## the aqueous oxidation of the Si-Si bond of Si(OH)3-SiH2OH (a cluster model of silicon) by H2O2, 3 further explicit waters, etchant at 1 mol/L, multistep oxidation
ωB97M-V/SMD//B3LYP-D4 results
remark: this method missed its lab check
overall free-energy barrier ΔG‡ (25 °C, largest climb from the reactants or any earlier minimum): 96.5 kJ mol⁻¹
log₁₀(k$_{TST}$/s⁻¹) per bond (25 °C, [etchant] = 1 M): -4.1
dilute-limit log k at 25 °C (k = second-order Eyring rate constant per bond in M⁻¹ s⁻¹): -4.1

## the gas-phase protolysis TiBr4 + CH3CH2OH → Ti(CH3CH2O)Br3 + HBr
transition-state theory with Eckart tunneling on PW6B95-D3(BJ)//ωB97X-D3(BJ) results
remark: the same calculation in ωB97M-V missed its lab check on rates
log10(k$_{∞}$/cm³ molecule⁻¹ s⁻¹) at 100 °C: -16.9
log10(k$_{∞}$/cm³ molecule⁻¹ s⁻¹) at 200 °C: -16.3
log10(k$_{∞}$/cm³ molecule⁻¹ s⁻¹) at 300 °C: -15.9
log10(k$_{∞}$/cm³ molecule⁻¹ s⁻¹) at 400 °C: -15.6

## HF adsorbed on Si-terminated PtSi(011) (axes b < a < c) precovered with 5.1 F per nm², 1.58 nm² cell
rev-vdW-DF2 results
F–H bond distance in the adsorbate: 0.94 Å

## bond cleavage in CH$_{3}$CH(CH$_{3}$)OH* yielding CH$_{3}$CH(CH$_{2}$)OH* and H* on the (111) facet of Ir after preadsorption of 1.9 C5H4Et per nm², supercell area of 1.61 nm²
optB88-vdW//rev-vdW-DF2 results
remark: the same calculation in rev-vdW-DF2 missed its lab check on clean surfaces' barriers; any barrier to entering the layer is left out
transition-state energy relative to the gas-phase reactant: 0.12 eV

## α-cristobalite SiO2(101) with 4.9 single silanols per nm², band of the Si-O stretch of OH bonded to Hf and Si (mixed with the torsion of OH bonded to Si; 2 modes per cell) at the reacting site before the step Hf-O-H* + ZnEt2 → Hf-O-ZnEt* + C2H6 (earlier: HfCl4 binds at O-H and loses Cl as HCl, then H2O replaces the grafted group's Cl with OH, releasing HCl (three times)), 1.6 nm² cell
DFT (PBEsol) results
remark: such values missed their lab check in r2SCAN+rVV10
intensity-weighted mean harmonic frequency: 844 cm⁻¹

## a-InGaZnO (In:Ga:Zn = 1:3:2), O atom (bonded to 2 Ga and 1 Zn; 3.86 Å from the defect) at an O vacancy (charge 0; the missing O was bonded to 2 Ga and 1 Zn; nearest metals Ga at 1.7 Å, Ga at 1.7 Å, Zn at 2.8 Å, Ga at 3.2 Å and Ga at 3.3 Å)
LAK on r²SCAN geometries results
remark: such values missed their lab check; a learned potential made the glass
¹⁷O QCC (C_Q): 3.72 MHz

## zirconium(III) nitride (Fm$\bar{3}$m, cubic), freestanding 1.07-nm-diameter nanowire oriented along the [110] direction, 24 atoms per unit cell, composition Zr$_{12}$N$_{12}$, T = 300 K, transport along the wire axis
RPBE on rescaled r²SCAN geometries results
remark: not checked against measurements
Sharvin conductance: 5.38 G₀
area-normalized ballistic conductance: 0.462 ×10¹⁵ S/m²
per-area ballistic conductance ratio (G/A)/(G/A)_bulk: 0.415
σ/σ$_{bulk}$ in the constant relaxation time approximation with τ = τ$_{bulk}$: 0.184
relative contribution of the higher-conductance spin channel to the ballistic conductance: 50 %

## a-InGaZnO (In:Ga:Zn = 1:3:6), O atom (bonded to 1 Ga and 3 Zn; 3.12 Å from the defect) at an O vacancy holding one H (charge +1; as H on metal; the missing O was bonded to 4 Zn; nearest metals Zn at 2.0 Å, Zn at 2.0 Å, Zn at 2.9 Å, Zn at 2.9 Å and Zn at 3.3 Å)
LAK on r²SCAN geometries results
remark: such values missed their lab check; a learned potential made the glass
¹⁷O QCC (C_Q): -1.88 MHz

## cleavage of the Si–N bond of the silicon nitride cluster model Si(NHSiH$_{3}$)$_{2}$(NH$_{2}$)-NH$_{2}$ by H$_{3}$PO$_{4}$ in aqueous solution, plus 3 explicit H2O, etchant conc. 1 M, proceeding associatively
ωB97M-V/SMD//B3LYP-D4 results
remark: this method missed its lab check; no saddle was found, so a constrained structure stands in for it
electronic energy of the Si–O bond-forming first transition state with respect to the separated reactants: -69.5 kJ mol⁻¹

## bixbyite In2O3 (Ia-3), interstitial N, charge +2, spin 1/2, about C1 symmetry, nucleus: O with 1 N at 1.34 Å and 2 In at 2.21 to 2.27 Å, 1.34 Å from the atom with the most spin
HSE06 hybrid DFT results
atomic p spin population ρ$_{p}$ (PAW sphere): 0.106 electrons

## (111) face of silicon with one OH grafted onto each outermost silicon atom, band of the symmetric Si-O stretch of O bonded to two Si (mixed with the symmetric Si-C stretch of CH3 bonded to Si; one mode per cell) at the reacting site after the step O-H* + SiMe3(NMe2) → O-SiMe3* + HNMe2, 1.2 nm² surface cell
r²SCAN+rVV10 results
remark: an idealized termination; the product may have lower forms
average bond length for the stretching mode: 1.641 Å
longitudinal Cartesian force constant between the bonded atoms: 23.5 eV/Å²
relative weight of the specified vibration in the band: 62 %

## clean (100) face of germanium with p(2×2)-ordered buckled dimers, band of the antisymmetric N-C stretch of CH3 bonded to N (one mode per cell) at the reacting site after the step SiMe3(NMe2) → SiMe3* + NMe2*, 1.3 nm² surface cell
rev-vdW-DF2 results
remark: the product may have lower forms
ν̃_harm: 1157 cm⁻¹

## F-terminated β-Ga$_{2}$O$_{3}$(010) (11.6 F/nm²), ligand transfer F* + PCl3 → Cl* + PFCl2, which hands Cl to a top Ga atom (originally bonded to 3 F and 2 O), 1.37 nm² supercell
RPBE//r²SCAN+rVV10 results
remark: not checked against measurements; the surface is metastable, as it has a lower form
reactant adsorption energy before reaction (negative means binding): 0.27 eV
reaction energy ΔE = E(separated products) − E(separated reactants): -0.37 eV
energy change from the separated reactants to the products as adsorbed, desorption not included: 0.09 eV
energy of the desorbed gaseous product relative to its adsorbed state: -0.46 eV
reaction energy ΔE = E(separated products) − E(separated reactants), lowest-energy surface structure found: -0.45 eV

## chlorinated α-Al2O3(0001), with 5.1 terminal Cl and 5.1 bridging OH per nm², reaction O-H* + BCl3 → O-BCl2* + HCl (first ligand exchange), 1.37 nm² cell
r²SCAN+rVV10 results
remark: not checked against measurements
E$_{ads}$ before reaction (negative = bound): -0.22 eV
reaction energy from separated reactants to separated products at the most favorable site found: 0.94 eV

## CuAl2 (I4/mcm), interstitial F next to a vacancy of Cu, in a hole beside the vacant site
RPBE + defect scattering theory results
remark: not checked against measurements; another form has nearly the same energy
direction-averaged residual resistivity per atomic percent in the dilute limit: 6.76 μΩ cm per at.%

## diamond(100)-(2×1), with one H on each dimer atom, etch step Cl2(g) → 2 Cl (near the surface, with no covalent bond to it), with none of the surface's bonds parted (the first reaction of Cl2 near the C-C dimer bond of (*C)2(*CH)CH), 1.01 nm² cell
r²SCAN+rVV10 results
remark: not checked against measurements
reactant adsorption energy before reaction (negative means binding): -0.20 eV